DFT results

At the r2SCAN ΔSCF on r2SCAN+rVV10 geometries level, a surface Hf atom (bonded to 6 O, and to As of the adsorbate; 3.3 Å below the adsorbate-free surface's top heavy atom) beside intact adsorbed AsH3 on amorphous HfO2 surface with OH at an areal density of 6.7 nm⁻² (θ = 0.84 nm⁻²) (remark: its lab check passed, but had no case like this; one small patch, and a learned potential made the glass; less sure for a transition metal in a compound) shows a core-level Hf 4f7/2 binding-energy shift (relative to the substrate's own line) of 0.24 eV, an initial-state part of the Hf 4f7/2 shift (relative to the substrate's own line) of 0.19 eV and a final-state (screening) part of the Hf 4f7/2 shift (relative to the substrate's own line) of 0.05 eV. At the r2SCAN+rVV10 level, the band of the skeletal bend at Si bonded to C and three O (mixed with the antisymmetric Si-O stretch of O bonded to C and Si; one mode per cell) at the reacting site after the step O-H* + Si(nPr)(OMe)3 → O-Si(nPr)(OMe)2* + MeOH on a-SiO2 with 4.1 surface OH sites per nm² (1.5 nm² surface cell) (remark: not checked against measurements; one small patch, and a learned potential made the glass; the product may have lower forms) shows an infrared intensity (per cell, field normal to the surface) of 0.2 km/mol. According to PW6B95-D3(BJ)//ωB97X-D3(BJ), the exchange reaction RhF6(g) + AlH(CH3)2(g) → RhHF5(g) + Al(CH3)2F(g) (remark: not checked against measurements; a species has a lower, rearranged form) has a reaction enthalpy at 298 K of -256.3 kJ/mol. At the harmonic transition-state theory on r2SCAN+rVV10//rev-vdW-DF2 level, the reaction Rh(cod)(Cp)* → Rh(cyclo[CCHCHCHCH])(cod)* + H* on Rh(111) (cod: 1,5-cyclooctadiene) (remark: the same calculation in rev-vdW-DF2 missed its lab check on barriers; the slab's lower magnetic state isn't used) shows a log10 of the forward rate constant in s⁻¹ (200 °C) of 8.5, a log10 of the forward rate constant in s⁻¹ (300 °C) of 9.3, a log10 of the forward rate constant in s⁻¹ (400 °C) of 9.8, a log10 of the backward rate constant in s⁻¹ (300 °C, per site at unit coverages) of -9.6 and a log10 of the reaction probability per collision from the gas (300 °C) of 0.0. At the r2SCAN+rVV10 level, the reaction Si-CH3 + HCl → Si-Cl + CH4 of one molecule with one Si-CH3 bond in OSG network (SiCOH) of composition Si30C10O55H30 with a third as many CH3 groups as silicon atoms (one typical bond, r = 1.83 Å, θ(Si–C–X) = 110°/110°/112°, nearest neighbors of attacked Si: 3 O and 1 C, of leaving C: 3 H and 1 Si) (remark: not checked against measurements; the glass is a bond-switching model) shows an energy of the molecule beside the bond before it reacts (relative to the free gas and the empty glass) of -0.12 eV. According to LAK ΔSCF on r2SCAN geometries, a Ga atom (with a share of the trapped electrons; neighbours O at 1.92, 1.99, 2.06 and 2.16 Å; nearest metal Ga at 2.56 Å; 1.7 Å from the defect) at an O vacancy (charge 0; the missing O was bonded to 1 In and 2 Ga; nearest metals Ga at 1.7 Å, Ga at 1.7 Å, In at 2.5 Å, In at 2.9 Å and Ga at 3.2 Å) in amorphous InGaO_x (In/Ga = 1/1) (remark: not checked against measurements; a learned potential made the glass) has a core-level Ga 2p binding-energy shift (relative to its element's mean in the defect-free film) of -0.38 eV. According to r2SCAN with a full core hole, an O atom (of a hydroxyl; neighbours Ga at 1.92 Å (which has 5 O), Zn at 2.00 Å (4 O); H at 0.995 Å; 1.0 Å from the defect) at interstitial H (charge +1; as a hydroxyl; nearest metals Ga at 2.3 Å, Zn at 2.5 Å, Zn at 2.9 Å, In at 3.0 Å and In at 3.1 Å) in amorphous mixed oxide of indium, gallium and zinc in the atomic proportions 2:2:1 (remark: such values missed their lab check; a learned potential made the glass) has a shift of the onset of the O K-edge absorption (relative to the same atom without the defect) of 1.93 eV and a shift of the centroid of the O K-edge absorption (relative to the same atom without the defect) of 0.86 eV. At the ωB97M-V//ωB97X-D3(BJ) level, the gas-phase dissociation SiCl2(NEtMe) → SiCl2 + NEtMe (remark: not checked against measurements) shows a bond dissociation energy at 0 K of 2.09 eV. At the rev-vdW-DF2 level, CH3CHC adsorbed on the (110) facet of tetragonal-phase MoSi2 terminated by molybdenum and silicon shows a net Bader charge on the adsorbate of -1.62 e, a work function change on adsorption (one adsorbate per 1.25 nm²) of -0.15 eV and a highest harmonic wavenumber of the adsorbate of 3006 cm-1. At the r2SCAN + T-matrix and Boltzmann transport level, As on Al's site in zinc-blende AlP in F-43m (neutral) (remark: this method missed its lab check) shows a lattice thermal conductivity at 300 K (1e17 defects/cm³) of 105 W/(m K), a lattice thermal conductivity at 300 K (1e18 defects/cm³) of 100 W/(m K), a lattice thermal conductivity at 300 K (1e19 defects/cm³) of 78.3 W/(m K), a lattice thermal conductivity at 300 K (1e20 defects/cm³) of 37.3 W/(m K) and a lattice thermal conductivity at 300 K (1e21 defects/cm³) of 11.6 W/(m K). At the r2SCAN ΔSCF on r2SCAN+rVV10 geometries level, an O atom (bonded to C, and to Cu of the surface) of intact adsorbed tBuCOOH on clean Cu(111) surface (θ = 1.14 nm⁻²) (remark: not checked against measurements) shows a core-level O 1s binding-energy shift (relative to O bonded to C in gaseous tBuCOOH, after adding the adsorbate-free surface's work function) of -0.87 eV, an initial-state part of the O 1s shift (relative to O bonded to C in gaseous tBuCOOH, after adding the adsorbate-free surface's work function) of 1.83 eV and a final-state (screening) part of the O 1s shift (relative to O bonded to C in gaseous tBuCOOH, after adding the adsorbate-free surface's work function) of -2.70 eV. At the B2GP-PLYP-D3(BJ)//ωB97X-D3(BJ) level, electron ionization of gaseous RhS with loss of a neutral sulfur atom to leave Rh⁺ + 2e⁻ (remark: not checked against measurements; an atom's spin-orbit lowering may be too small) shows a thermochemical threshold energy at 0 K of 11.12 eV. According to transition-state theory on optB88-vdW//r2SCAN+rVV10, the reaction N-H* + SiH3(nBu) → N-SiH2(nBu)* + H2 (SiH3(nBu) = butylsilane) on a-Si3N4 surface bearing 4.3 NH2 groups and 4.3 NH groups per nm² (cell footprint 1.16 nm², gas pressure set to 10 Pa) (remark: r2SCAN+rVV10 missed its lab check on sticking probabilities; its edge-sharing tetrahedra may be unusually reactive; one patch of a glass that a learned potential made; the slab has a lower form) has a Arrhenius activation energy of the reaction from the adsorbed state (250 °C) of 1.46 eV, a log10 of the rate constant of the reaction from the adsorbed state in s⁻¹ (250 °C) of -2.5, a log10 of the reverse rate constant in s⁻¹ (250 °C) of -7.9 and a log10 of the reaction probability per collision (250 °C) of -13.1. According to rev-vdW-DF2//r2SCAN+rVV10, the ligand transfer F* + HCl → Cl* + HF, which hands Cl to a top Zr atom (originally bonded to 6 F) on β-ZrF4(-111) surface (1.80 nm² supercell) (remark: not checked against measurements) has an adsorption energy before reaction (negative if bound) of -0.33 eV, a reaction energy (from the separated reactants to the separated products) of 0.29 eV, a reaction energy (from the separated reactants to the adsorbed products, before desorption) of 0.15 eV and a desorption energy of the gaseous product of 0.14 eV. According to HSE06-D3(BJ)//r2SCAN+rVV10, the reaction SiH4(g) + Cl* → H* + SiH3Cl(g) (exchange with a surface group; the two bonds swap partners) at a surface Si atom on chlorine-terminated Si(001)-2×1 surface, in-plane strain +3.0% (positive = tensile) (2.51 nm² supercell) (remark: not checked against measurements) has an adsorption energy before reaction (negative if bound) of -0.17 eV, a reaction energy (from the separated reactants to the separated products) of 0.04 eV, a reaction energy (from the separated reactants to the adsorbed products, before desorption) of -0.15 eV and a desorption energy of the gaseous product of 0.19 eV. According to r2SCAN+rVV10, one tin atom on an unsupported 1H-WSe2 monolayer with two neighbouring selenium vacancies on the upper side (at the transition state for crossing the sheet) has a deformation energy of the sheet of 7.38 eV.